Task: estimate the LDA result for hexagonal GdCl₃ (uniaxial strain ∥ [0001]: +2%, transverse dimensions constant).
Answer: theoretical energy gap 1.94 eV

Q: What does r2SCAN+D3(BJ) give for Ga2SiO5 [Pnnm] (+1% biaxial strain in the (010) plane)?
A: The theoretical energy gap is 3.72 eV.